Calculated properties

r2SCAN gives a Zn atom (bonded to 4 O; 3.54 Å from the defect) at an O vacancy holding one H (charge +1; as H on metal; the missing O was bonded to 1 In, 1 Ga and 2 Zn; nearest metals Zn at 2.0 Å, Zn at 2.0 Å, In at 2.5 Å, Ga at 2.9 Å and Ga at 3.2 Å) in non-crystalline In–Ga–Zn oxide with [In]:[Ga]:[Zn] = 3:1:2 (remark: such values missed their lab check; a learned potential made the glass) an electric quadrupole interaction constant C_Q(⁶⁷Zn) of -14.3 MHz and a η (EFG) of 0.76.